DFT results

## amorphous gallium-zinc oxide (1:2 Ga:Zn), O atom (bonded to 3 Zn at 1.85 to 1.89 Å), pristine structure from quench run 7
r2SCAN with semicore states results
remark: such values missed their lab check; a learned potential made the glass
electric quadrupole coupling constant C_Q of the O-17 nucleus: 3.89 MHz

## amorphous indium-zinc oxide (2:1 In:Zn), Zn atom (bonded to 4 O; 3.54 Å from the defect) at interstitial H (charge +1; as a hydroxyl; nearest metals Zn at 2.4 Å, In at 2.6 Å, In at 2.7 Å, In at 2.7 Å and Zn at 3.0 Å)
r2SCAN meta-GGA results
remark: such values missed their lab check; a learned potential made the glass; includes a lasting rearrangement of the glass
zinc-67 quadrupolar coupling C_Q: 23.4 MHz
EFG asymmetry parameter η: 0.77

## 4H-SiC(000$\bar{1}$) with an adlayer of H, reaction NH2(g) + H* → NH3(g) (abstraction by a radical) at a surface C atom, 0.98 nm² supercell
r2SCAN+rVV10 results
remark: not checked against measurements
adsorption energy E$_{ads}$ of the reactant (negative = exothermic): -0.16 eV
overall reaction energy ΔE (isolated reactants → isolated products): -0.41 eV
relative energy of the adsorbed product state before desorption (separated reactants = 0): -0.62 eV
energy of desorption of the volatile reaction product: 0.22 eV

## a free-standing (-111) film of 6 cation layers cut from monoclinic (P21/c) Hf0.5Zr0.5O2, Hf and Zr in alternate planes, bare, doped with 1 Ba for Hf and 1 O vacancy per 44 Å² cell, dopants in the middle layers
r2SCAN+rVV10 results
remark: not checked against measurements
average bond-vector change from doping in the 1-from-surface cation layer, both-face mean: 0.03 angstrom
average bond-vector change from doping in the 2-from-surface cation layer, both-face mean: 0.06 angstrom
average bond-vector change from doping in the 3-from-surface cation layer, both-face mean: 0.36 angstrom